Formula & System & Functional & Remark & Result \\
\hline
a-InGaZnO4 (cooling rate 3 K/ps) & O atom (bonded to 1 In, 1 Ga and 1 Zn; to 1 In, 2 Ga and 1 Zn without the defect; 3.69 Å from the defect) at interstitial H (charge -1; as H on metal; nearest metals Zn at 1.6 Å, In at 1.8 Å, In at 3.4 Å, In at 3.4 Å and Zn at 3.4 Å) & r2SCAN & such values missed their lab check; a learned potential made the glass; usually not the lowest form at this charge; includes a lasting rearrangement of the glass & electric quadrupole coupling constant C_Q of the O-17 nucleus -2.97 MHz; electric-field-gradient (EFG) asymmetry η 0.89 \\
the aqueous oxidation of the Ge-Ge bond of Ge(GeH3)2(OH)-GeH3 (a cluster model of germanium) by peracetic acid & 3 further explicit waters, etchant at 1 mol/L, one-step oxidation & LC-ωPBE-D3(BJ)/SMD//B3LYP-D4 & this method missed its lab check; the change with temperature is unreliable; B3LYP-D4 and ωB97M-V disagree, so the saddle may be misplaced; ωB97M-V's barriers for Ge and SiGe are far above those from measured etch rates & log10 of the per-bond transition state theory rate in s⁻¹ at 80 °C in 1 M etchant -11.9 \\
180° polarization domain wall on the (010) plane of orthorhombic Hf0.944Ti0.056O2 (space group No. 29, Pca2_1) & tetragonal pattern carried through the wall, polar layers unshifted, one random solid-solution snapshot, N = 216 sites & r²SCAN+rVV10 & not checked against measurements & γ_DW 378 mJ/m²; mean barrier for the wall to move one step, held flat (with oxygen staying in its cation tetrahedron) 78 mJ/m² \\
gas-phase dissociation TiF4(OMe2) → TiF4 + Me2O & - & PBE0-D3(BJ)//ωB97X-D3(BJ) & not checked against measurements & bond dissociation energy at 0 K 0.56 eV \\